gadolinium substituted on the zirconium site at the 180° domain wall on (010) in ferroelectric Pca2_1 ZrO2, same tetragonal distortion in both domains, no polar-layer offset, q = -1, defect at nonpolar parent coordinates (0, 0, 0), 54 Å² of DW per defect; r2SCAN+rVV10; distance from Gd to its nearest bonded neighbour at the lowest-energy domain-wall site 2.23 Å; Bader partial charge of the gadolinium atom at its most favorable site at the domain wall 2.21 e; shortest bond length of Gd in the energetically favoured domain 2.19 Å; AIM charge of Gd (Bader partitioning) in the domain of lowest energy 2.21 e